- BCuS2 (No. 33), wavelength: 355, thickness: 2000, diameter: 80, bias: 5, gap: HSE06, bands: semilocal: HSE06, without spin-orbit coupling calculated band gap in the photodiode 3.30 eV
- AsIn3P2 (No. 44), wavelength: 670, thickness: 2000, diameter: 20, bias: 3, gap: HSE06, bands: semilocal, shift: 0.55: HSE06, with r²SCAN's spin-orbit correction and a shift set by hand (remark: with an input set by hand) calculated band gap in the photodiode 1.48 eV
- Tl6PbBr8 (R-3): HSE06, with r²SCAN's spin-orbit correction calculated band gap in the photodiode 3.14 eV
- InSbSe (No. 10), wavelength: 980, thickness: 1000, diameter: 20, bias: 1, gap: HSE06, bands: hse06: HSE06, with r²SCAN's spin-orbit correction calculated band gap in the photodiode 0.43 eV
- AlSbO4 (P2/c), wavelength: 193, thickness: 2000, diameter: 80, bias: 5, gap: HSE06, bands: semilocal: HSE06, with r²SCAN's spin-orbit correction calculated band gap in the photodiode 4.18 eV
- Bi2MoO6 (Aea2): HSE06, with r²SCAN's spin-orbit correction calculated band gap in the photodiode 3.49 eV
- In2LiNaTe8Zn4 (No. 111), wavelength: 470, thickness: 400, diameter: 20, bias: 0.8, gap: HSE06, bands: semilocal: HSE06, with r²SCAN's spin-orbit correction calculated band gap in the photodiode 1.71 eV
- CsGa5Sb6 (No. 34), wavelength: 670, thickness: 2000, diameter: 20, bias: 3, gap: HSE06, bands: semilocal: HSE06, with r²SCAN's spin-orbit correction calculated band gap in the photodiode 1.02 eV
- GaInSe3 (No. 8), wavelength: 980, thickness: 1500, diameter: 20, bias: 2, gap: HSE06, bands: hse06, shift: -0.5: HSE06, with r²SCAN's spin-orbit correction and a shift set by hand (remark: with an input set by hand) calculated band gap in the photodiode 0.80 eV
- TiNF (P4/nmm), wavelength: 850, thickness: 1500, diameter: 30, bias: 3, gap: HSE06, bands: hse06: HSE06, without spin-orbit coupling calculated band gap in the photodiode 1.51 eV
- AlAs4GaHgSi (No. 82), wavelength: 940, thickness: 600, diameter: 5, bias: 1.2, gap: HSE06, bands: hse06: HSE06, with r²SCAN's spin-orbit correction calculated band gap in the photodiode 0.97 eV
- N2O3Zr3 (No. 63): HSE06, with r²SCAN's spin-orbit correction calculated band gap in the photodiode 4.08 eV
- orthorhombic cesium lead chloride (No. 62), wavelength: 430, thickness: 500, diameter: 20, bias: 1.2, gap: HSE06, bands: semilocal: HSE06, with r²SCAN's spin-orbit correction calculated band gap in the photodiode 1.97 eV
- CaO6SiTe (No. 149), wavelength: 193, thickness: 2000, diameter: 80, bias: 5, gap: HSE06, bands: semilocal: HSE06, with r²SCAN's spin-orbit correction calculated band gap in the photodiode 5.47 eV
- O5PbSn2 (No. 55), wavelength: 355, thickness: 2000, diameter: 80, bias: 5, gap: HSE06, bands: semilocal: HSE06, with r²SCAN's spin-orbit correction calculated band gap in the photodiode 2.58 eV
- Al2As10Au3GaLi10Zn4 (No. 21), wavelength: 780, thickness: 2500, diameter: 30, bias: 5, gap: HSE06, bands: semilocal: HSE06, with r²SCAN's spin-orbit correction calculated band gap in the photodiode 0.91 eV
- Ce2Rb2S5 (No. 64): HSE06, with r²SCAN's spin-orbit correction calculated band gap in the photodiode 1.33 eV
- BaGe2N5P (No. 19), wavelength: 248, thickness: 2000, diameter: 50, bias: 3, gap: HSE06, bands: semilocal: HSE06, with r²SCAN's spin-orbit correction calculated band gap in the photodiode 3.83 eV
- HfW2O8 (C2/c), wavelength: 193, thickness: 1200, diameter: 40, bias: 3, gap: HSE06, bands: semilocal: HSE06, with r²SCAN's spin-orbit correction calculated band gap in the photodiode 4.40 eV
- BaGe2O5 (Cmce): HSE06, with r²SCAN's spin-orbit correction calculated band gap in the photodiode 3.96 eV
- beta′-MoO3 (P21/c), wavelength: 355, thickness: 2000, diameter: 50, bias: 3, gap: HSE06, bands: semilocal: HSE06, with r²SCAN's spin-orbit correction calculated band gap in the photodiode 2.75 eV
- Ga2O5Sr2 (No. 46), wavelength: 248, thickness: 2000, diameter: 80, bias: 5, gap: HSE06, bands: semilocal: HSE06, with r²SCAN's spin-orbit correction calculated band gap in the photodiode 3.46 eV
- Ba2Mg4BiSb3 (P-3m1), wavelength: 580, thickness: 500, diameter: 5, bias: 0, gap: HSE06, bands: semilocal: HSE06, with r²SCAN's spin-orbit correction calculated band gap in the photodiode 0.95 eV
- Ca6GeS12Sn2Sr3 (No. 156): HSE06, with r²SCAN's spin-orbit correction calculated band gap in the photodiode 1.24 eV
- K3Na3Sc2In4O12 (C2/m): HSE06, with r²SCAN's spin-orbit correction calculated band gap in the photodiode 4.19 eV
- MgIn2Te4 (magnesium indium telluride) (No. 166), wavelength: 850, thickness: 1500, diameter: 30, bias: 3, gap: HSE06, bands: hse06: HSE06, with r²SCAN's spin-orbit correction calculated band gap in the photodiode 0.88 eV
- HgTe3Zn2 (No. 44), wavelength: 670, thickness: 2500, diameter: 30, bias: 5, gap: HSE06, bands: hse06: HSE06, with r²SCAN's spin-orbit correction calculated band gap in the photodiode 1.04 eV
- chalcopyrite GeMgSb2, wavelength: 850, thickness: 1000, diameter: 20, bias: 1, gap: HSE06, bands: hse06: HSE06, with r²SCAN's spin-orbit correction calculated band gap in the photodiode 0.77 eV
- P4Pd3S2 (No. 61), wavelength: 630, thickness: 500, diameter: 5, bias: 0, gap: HSE06, bands: semilocal: HSE06, with r²SCAN's spin-orbit correction calculated band gap in the photodiode 1.51 eV
- C12GeSi11 (No. 6), wavelength: 193, thickness: 1000, diameter: 30, bias: 2, gap: HSE06, bands: semilocal: HSE06, with r²SCAN's spin-orbit correction calculated band gap in the photodiode 3.10 eV
- In2Al3BiSb4 (R3m), wavelength: 980, thickness: 1000, diameter: 20, bias: 1, gap: HSE06, bands: hse06: HSE06, with r²SCAN's spin-orbit correction calculated band gap in the photodiode 0.71 eV
- CaPbSe4Sr2 (No. 123), wavelength: 980, thickness: 1000, diameter: 20, bias: 1, gap: HSE06, bands: hse06: HSE06, with r²SCAN's spin-orbit correction calculated band gap in the photodiode 0.58 eV